Computed values

DFT-r2SCAN run on InAs (F-43m) with Sc replacing 1.56% of the In atoms (2.8×10²⁰ cm⁻³), charge-neutral periodic doping, cell fixed to the undoped r2SCAN+rVV10 lattice, dopant site symmetry -43m (remark: not checked against measurements) finished: avg. NN bond length at the Sc atom = 2.625 Å, Sc off-center displacement = 0.00 Å, mean nearest-neighbour distance at the substitution site in the pristine host = 2.634 Å
DFT-r2SCAN run on ZnO (P63mc) with Sc on 1.39% of the Zn sites (5.9×10²⁰ cm⁻³), periodic array of neutral dopants, at the undoped r2SCAN lattice, site symmetry 3m (remark: not checked against measurements) finished: avg. NN bond length at the Sc atom = 1.994 Å, distance from Sc to its closest neighboring atom = 1.992 Å, longest Sc nearest-neighbor bond length = 2.001 Å, Sc off-center displacement = 0.05 Å, mean nearest-neighbour distance at the substitution site in the pristine host = 1.973 Å